DFT results

With LC-ωPBE, we obtain for a N3≡Ga• dangling bond near the SiO2/Al0.25Ga0.75N polar-face interfaces (0.6 Å into the Al0.25Ga0.75N from interface 1, the metal face, (0001), of Al0.25Ga0.75N against SiO2, total charge 0, reaction: Ga• + H2O → Ga-OH + H) (remark: one path at one site in one model; the released atom ends up bonded, not free; not checked against measurements) an EIS − E(DB⁰) − E(H2O, gas) of -2.21 eV and a saddle-point energy relative to the neutral dangling bond and H2O at infinite separation of -0.30 eV.